{"formula": "CrPdP", "case": "thin film exposing the (10-10) face, roughly 11 Å in thickness, outermost Cr sites occupied by W", "xc": "HSE06", "N(E) within ~0.2 eV of E_F [states/eV per atom]": 0.301, "spin polarization near E_F [%]": 13.68, "highest spin magnetic moment among all atomic sites [μ_B]": 3.442}
{"formula": "VCl3", "sg": "P-31m", "case": "sheet, 2 layers", "xc": "rVV10", "N(E) within ~0.2 eV of E_F [states/eV per atom]": 0.954, "spin polarization near E_F [%]": 100, "highest spin magnetic moment among all atomic sites [μ_B]": 1.790}
{"formula": "Ta8Ag", "sg": "I4/mmm, No. 139", "xc": "MS-PBEl", "N(E) within ~0.2 eV of E_F [states/eV per atom]": 0.864}
{"formula": "BaMg3Ga2", "sg": "C2/m, No. 12", "case": "(100) surface, film thickness 7.7 Å", "xc": "HSE06", "N(E) within ~0.2 eV of E_F [states/eV per atom]": 0.483}
{"formula": "Nb4InB2P", "sg": "P-6m2, No. 187", "case": "(11-20) surface, film thickness 4.9 Å", "xc": "PBEsol", "N(E) within ~0.2 eV of E_F [states/eV per atom]": 0.616}
{"formula": "Ti2MoAu", "sg": "P4/mmm, No. 123", "case": "(110) surface, film thickness 11.3 Å", "xc": "HSEsol", "N(E) within ~0.2 eV of E_F [states/eV per atom]": 0.586}
{"formula": "Zn2InSb2", "sg": "P-3m1, No. 164", "xc": "PBEsol", "N(E) within ~0.2 eV of E_F [states/eV per atom]": 0.314}
{"formula": "Ir3Rh5", "sg": "P4/mmm, No. 123", "case": "(110) surface, film thickness 9.5 Å", "xc": "HISS", "remark": "doubtful", "N(E) within ~0.2 eV of E_F [states/eV per atom]": 0.781}
{"formula": "Tb2BiO2", "sg": "I4/mmm", "case": "(101) surface, 3.7 Å film", "xc": "r2SCAN", "N(E) within ~0.2 eV of E_F [states/eV per atom]": 0.342, "spin polarization near E_F [%]": -15.44, "highest spin magnetic moment among all atomic sites [μ_B]": 5.817}
{"formula": "BaSr2Mg2In2", "sg": "R-3m", "case": "(11-20) surface, 7.8 Å film", "xc": "HSE06", "N(E) within ~0.2 eV of E_F [states/eV per atom]": 0.883}
{"formula": "Ti2Mo2N3", "sg": "I4/mmm, No. 139", "case": "(100) surface, film thickness 6.3 Å", "xc": "HSE06", "N(E) within ~0.2 eV of E_F [states/eV per atom]": 0.387}
{"formula": "Ag8Cu", "case": "thin film exposing the (001) face, slab thickness ca. 11 Å, Miller indices {311} referred to the underlying cubic lattice", "xc": "PBEsol", "N(E) within ~0.2 eV of E_F [states/eV per atom]": 0.295}
{"formula": "NiV2Se4", "sg": "C2/m", "case": "(010) surface, 5.0 Å film", "xc": "SG4", "N(E) within ~0.2 eV of E_F [states/eV per atom]": 0.616}
{"formula": "potassium hexachlorotechnetate(IV)", "case": "thin film exposing the (111) face, roughly 11 Å in thickness, outermost K sites occupied by Ag", "xc": "HSE06", "N(E) within ~0.2 eV of E_F [states/eV per atom]": 0.607}
{"formula": "TiNb", "sg": "Pm-3m", "case": "(110) surface, 18.2 Å film", "xc": "PBEsol", "N(E) within ~0.2 eV of E_F [states/eV per atom]": 1.790}
{"formula": "TiNbMnRu", "sg": "F-43m, No. 216", "xc": "PBEsol", "N(E) within ~0.2 eV of E_F [states/eV per atom]": 0.330, "mean Fermi velocity ⟨v_F⟩ [10⁵ m/s]": 4.031, "modulus of rigidity (Hill average) [GPa]": 102.1, "VRH-averaged elastic modulus E [GPa]": 267.6, "elastic constant C11 [GPa]": 438.1, "elastic constant C12 [GPa]": 133.6}
{"formula": "BaAu", "sg": "Pnma, No. 62", "xc": "PBEsol", "N(E) within ~0.2 eV of E_F [states/eV per atom]": 0.628}
{"formula": "YRh2GaSi", "sg": "P4/nmm, No. 129", "case": "(100) surface, film thickness 4.1 Å", "xc": "r2SCAN", "N(E) within ~0.2 eV of E_F [states/eV per atom]": 0.408}
{"formula": "Sc6Rh5Ge", "sg": "Immm, No. 71", "case": "(001) surface, film thickness 20.5 Å", "xc": "LDA", "N(E) within ~0.2 eV of E_F [states/eV per atom]": 0.587}
{"formula": "ScHfP2", "sg": "I41/amd, No. 141", "case": "(110) surface, film thickness 7.4 Å", "xc": "r2SCAN+SOC", "N(E) within ~0.2 eV of E_F [states/eV per atom]": 0.476}
{"formula": "MoCr", "case": "thin film exposing the (110) face, roughly 10 Å in thickness, outermost Cr sites occupied by Fe", "xc": "PBEsol", "N(E) within ~0.2 eV of E_F [states/eV per atom]": 0.968, "spin polarization near E_F [%]": 1.24}
{"formula": "Ir3Co", "sg": "Imm2, No. 44", "case": "(100) surface, film thickness 8.1 Å", "xc": "HSE12s", "N(E) within ~0.2 eV of E_F [states/eV per atom]": 0.461, "spin polarization near E_F [%]": -6.55, "highest spin magnetic moment among all atomic sites [μ_B]": 2.647}
{"formula": "Ti2GaN MAX phase", "case": "(10-10) surface, film thickness 12.9 Å", "xc": "N12", "N(E) within ~0.2 eV of E_F [states/eV per atom]": 0.723}
{"formula": "PdNi3", "sg": "C2/m, No. 12", "case": "(010) surface, film thickness 5.2 Å", "xc": "r2SCAN", "N(E) within ~0.2 eV of E_F [states/eV per atom]": 0.825, "spin polarization near E_F [%]": -70.87, "highest spin magnetic moment among all atomic sites [μ_B]": 1.091}
{"formula": "TaCo2NiSi5", "case": "thin film exposing the (11-20) face, thickness: approx. 8 Å, indexing: ordered cell, substitution: Ru for outermost Co", "xc": "PBEsol", "N(E) within ~0.2 eV of E_F [states/eV per atom]": 0.502}
{"formula": "Hf4RuZn3", "sg": "P4/mmm, No. 123", "case": "(110) surface, film thickness 11.5 Å", "xc": "r2SCAN", "N(E) within ~0.2 eV of E_F [states/eV per atom]": 0.668}
{"formula": "NbW6Mo5", "sg": "Immm, No. 71", "case": "(001) surface, film thickness 20.1 Å", "xc": "HSE06", "remark": "doubtful", "N(E) within ~0.2 eV of E_F [states/eV per atom]": 0.482}
{"formula": "VMo4Si3", "sg": "I4/mcm, No. 140", "case": "(101) surface, film thickness 8.6 Å", "xc": "PBEsol", "N(E) within ~0.2 eV of E_F [states/eV per atom]": 0.842}
{"formula": "Mn2Fe", "sg": "C2/c", "case": "(001) surface, 9.8 Å film", "xc": "r2SCAN", "N(E) within ~0.2 eV of E_F [states/eV per atom]": 1.244}
{"formula": "Y2PdAs2", "sg": "P63mc, No. 186", "case": "(10-10) surface, film thickness 11.0 Å", "xc": "PBEsol", "N(E) within ~0.2 eV of E_F [states/eV per atom]": 0.397}
{"formula": "Y3Zn2Si4", "sg": "C2/m", "case": "(110) surface, 11.3 Å film", "xc": "r2SCAN+D3(BJ)", "N(E) within ~0.2 eV of E_F [states/eV per atom]": 0.393}
{"formula": "Ti5RuFe4", "sg": "P4/mmm, No. 123", "case": "(110) surface, film thickness 4.2 Å", "xc": "r2SCAN", "N(E) within ~0.2 eV of E_F [states/eV per atom]": 1.157}